formula, space group, system, theory, remark, isotropic part of the ²⁹Si hyperfine tensor [MHz], axial component b of the ²⁹Si hyperfine tensor (A∥ = a + 2b) [MHz]
3C-SiC, F-43m, "Sc on Si's site, 3C polytype, charge 0, spin 1/2, about C3v symmetry, nucleus: Si with 4 C at 1.88 Å, 4.53 Å from the atom with the most spin, mean of 3 alike", HSE06, the isotropic part lacks core polarization, -3.73, -1.79
diamond cubic Si, -, "S on a lattice site next to F in an interstitial position, charge 0, spin 1/2, about Cs symmetry, nucleus: Si with 1 F at 1.62 Å and 3 Si at 2.32 to 2.33 Å, 4.42 Å from the atom with the most spin", r²SCAN on HSE06 geometries, probably depends on the cell's size; sensitive to the k-mesh; the isotropic part lacks core polarization, -20.5, -1.83